Calculated properties

Q: What does DFT (r2SCAN) give for As substituting for Si at the Σ19 (331)[1-10] symmetric tilt grain boundary in diamond-cubic Si (substituting for Si 3.8 Å from the boundary plane, charge +1, one solute atom per 0.97 nm²) (remark: not checked against measurements; no finite-size charge correction)?
A: The solute segregation energy, referenced to a substitutional site in bulk Si (negative values favour segregation) is -0.06 eV.